compound & system & theory & remark & result \\
\hline
Ta at the (10-12)[1-210] symmetric tilt grain boundary in hcp Ru & substituting for Ru, 1.46 solute atoms per nm² & r2SCAN + Landauer transport & this method missed its lab check on pure metals' clean boundaries; may not be converged & segregation-induced change in GB specific resistance 0.006 fΩ m²; specific resistance 0.550 fΩ m²; mean electron reflectivity 49.0 %; G/A (Landauer) 0.8898 ×10¹⁵ S/m² \\
a-InGaZnO$_4$ (cooling rate 270 K/ps) & O atom (neighbours Ga at 1.86 Å (which has 4 O), Zn at 1.96 Å (4 O), In at 2.31 Å (6 O), In at 2.35 Å (5 O)), defect-free, quenched sample 3, 1 eV broadening, energy scale calibrated to ZnO's measured peak & r2SCAN with a full core hole & such values missed their lab check; a learned potential made the glass & onset energy of the oxygen K-edge NEXAFS spectrum at the 0.25 Mb level 532.23 eV; center of gravity of the O K-edge absorption from 528 to 548 eV 538.28 eV; X-ray absorption peak energy E$_p$ (O K edge, 1st of 3 peaks) 535.5 eV; energy of the 2nd of 3 maxima in the oxygen K-edge X-ray absorption spectrum 541.7 eV; energy of the 3rd of 3 peaks in the O K-edge XAS spectrum 546.0 eV \\